1. In4Fr2O7 in P-31m: r2SCAN shifted to the HSE06 gap refractive index at long wavelengths 2.01, electronic permittivity 4.05, refractive index at 589 nm 2.09, birefringence at long wavelengths 0.042, birefringence at 589 nm 0.030, Abbe number 14
2. Pd3NiY2Ge4 in P-4m2: r²SCAN absorption of a small sphere in water (400 to 700 nm) 24 μm²/μm³, absorption of a small sphere in water (700 to 1350 nm) 5.7 μm²/μm³
3. BiHf in P213: r²SCAN colour CIELAB (L*) 75, colour CIELAB (a*) 0.00, colour CIELAB (b*) -1, colour CIELAB (C*) 1
4. La6BiSe5 in C2/m: r2SCAN+rVV10 permittivity at 633 nm (ε1) 2.2, permittivity at 633 nm (ε2) 2.6